At the r²SCAN shifted to the HSE06 gap level, KSr2OsO5 (potassium strontium osmium oxide) (Immm) shows a refractive index at 589 nm (along a) of 2.78, a refractive index at 589 nm (along b) of 2.10 and a refractive index at 589 nm (along c) of 2.16.